Computed values

A free-standing 2D crystal of BiInSb₂Te₆ in Cm, No. 8 (1 ML) was studied in PET-OMat-S (machine-learned potential) (remark: doubtful: it includes the strain energy of another functional's geometry), where its E_form equals -0.18 eV per atom.